formula & space group & theory & result \\
\hline
Tl6MnTaS8 & P-43m, cubic & r2SCAN+rVV10 & nearest neighbours (Mn–S) 2.11 Å; nearest neighbours (Ta–S) 2.27 Å; nearest neighbours (Tl–S) 3.09 Å \\
YThPd6 & P4/mmm, tetragonal & r2SCAN & nearest neighbours (Pd–Pd) 2.92 Å; nearest neighbours (Y–Pd) 2.92 Å; nearest neighbours (Th–Pd) 2.93 Å \\
Na6ZnF8 & Fm-3m, cubic & r2SCAN & nearest neighbours (Zn–F) 2.04 Å; nearest neighbours (Na–F) 2.29 Å \\
CrP4O11 & P2_1/c, monoclinic & r2SCAN+U & nearest neighbours (P–O) 1.45 Å; nearest neighbours (Cr–O) 2.04 Å \\
CoPd3 & P4/mmm, tetragonal & r2SCAN & nearest neighbours (Co–Pd) 2.61 Å; nearest neighbours (Pd–Pd) 2.71 Å \\
La3InGa2 & P4/mmm & r2SCAN & nearest neighbours (La–Ga) 3.28 Å; nearest neighbours (La–In) 3.41 Å \\
Rb2LiFeMo3O12 & Pnma, orthorhombic & r2SCAN+U & nearest neighbours (Mo–O) 1.72 Å; nearest neighbours (Li–O) 1.90 Å; nearest neighbours (Fe–O) 1.96 Å; nearest neighbours (Rb–O) 2.82 Å \\
ordered Cs0.5Na0.5AlCl4 & R-3, rhombohedral & r2SCAN+rVV10 & nearest neighbours (Al–Cl) 2.15 Å; nearest neighbours (Na–Cl) 2.79 Å; nearest neighbours (Cs–Cl) 3.65 Å \\
Sr2In3 & Cmce, orthorhombic & r2SCAN & nearest neighbours (In–In) 2.99 Å; nearest neighbours (Sr–In) 3.45 Å \\
HfNb2Al & P4/mmm, tetragonal & r2SCAN & nearest neighbours (Hf–Al) 2.83 Å; nearest neighbours (Nb–Nb) 2.83 Å \\
Ba4GaO & Pmn2_1, orthorhombic & r2SCAN & nearest neighbours (Ba–O) 2.51 Å; nearest neighbours (Ba–Ga) 3.24 Å \\
BrF3 & Cmc21 & r2SCAN+rVV10 & nearest neighbours (Br–F) 1.76 Å \\
CuMgMn3O8 & C2/m, monoclinic & r2SCAN+U & nearest neighbours (Mn–O) 1.88 Å; nearest neighbours (Cu–O) 1.99 Å; nearest neighbours (Mg–O) 2.00 Å \\
Mn4SbSe8 & R-3m, rhombohedral & r2SCAN & nearest neighbours (Mn–Se) 2.53 Å; nearest neighbours (Sb–Se) 2.81 Å \\
MgTi3Co4 & R-3m & r2SCAN & nearest neighbours (Ti–Co) 2.49 Å; nearest neighbours (Mg–Co) 2.61 Å \\
La11Pd4Ga9 & Cmmm & r2SCAN & nearest neighbours (Ga–Ga) 2.84 Å; nearest neighbours (Pd–Ga) 2.85 Å; nearest neighbours (La–Pd) 2.95 Å; nearest neighbours (La–Ga) 3.26 Å \\
KNaRhF6 & P312, trigonal & r2SCAN & nearest neighbours (Rh–F) 1.92 Å; nearest neighbours (Na–F) 2.29 Å; nearest neighbours (K–F) 2.65 Å \\
K2CdCl3F & Immm & r2SCAN+rVV10 & nearest neighbours (Cd–F) 2.18 Å; nearest neighbours (Cd–Cl) 2.56 Å; nearest neighbours (K–Cl) 3.07 Å \\
BaPd2InGa & P4/nmm, tetragonal & r2SCAN & nearest neighbours (Pd–Ga) 2.59 Å; nearest neighbours (Pd–In) 2.72 Å; nearest neighbours (Ba–Pd) 3.46 Å \\
Y12Ni5Bi & Immm, orthorhombic & r2SCAN & nearest neighbours (Ni–Ni) 2.48 Å; nearest neighbours (Y–Ni) 2.64 Å; nearest neighbours (Y–Bi) 3.40 Å \\
CuMnIn2Se4 & I-42m, tetragonal & r2SCAN+rVV10 & nearest neighbours (Cu–Se) 2.43 Å; nearest neighbours (Mn–Se) 2.53 Å; nearest neighbours (In–Se) 2.67 Å \\
Co5Ni6Rh & Cmmm, orthorhombic & r2SCAN & nearest neighbours (Co–Co) 2.38 Å; nearest neighbours (Ni–Ni) 2.44 Å; nearest neighbours (Co–Rh) 2.50 Å \\
C18H17IO3 & P21 & r2SCAN+rVV10 & nearest neighbours (H–O) 0.99 Å; nearest neighbours (C–H) 1.08 Å; nearest neighbours (C–O) 1.23 Å; nearest neighbours (C–C) 1.38 Å; nearest neighbours (C–I) 2.12 Å \\
Y2Pd3Pt3 & Pmmm, orthorhombic & r2SCAN & nearest neighbours (Pd–Pt) 2.88 Å; nearest neighbours (Pt–Pt) 2.88 Å; nearest neighbours (Y–Pd) 2.88 Å \\